crystal; symmetry; system; functional; remark; result
Pb3Ge13; P3m1, trigonal; -; DFT (PBE); without LO-TO splitting; ω_max(Γ) 252 1/cm
BaTiGe; P4/nmm; -0.8% biaxial strain in the (001) plane; SevenNet-l3i5 (machine-learned potential); -; mean atomic volume 31 Å³/atom
YNbSe4; P-4m2; -; DFT (PBE); doubtful: it includes the strain energy of another functional's geometry; E_f -1.0 eV per atom
Fe8Co7Ni; P4/mmm, tetragonal; -; DFT (PBEsol); -; "mean density of states in a window of roughly ±0.4 eV centred on EF 0.762 states/eV per atom; spin polarisation of the electronic states near the Fermi level -59.91 %; largest on-site spin moment 2.842 μB"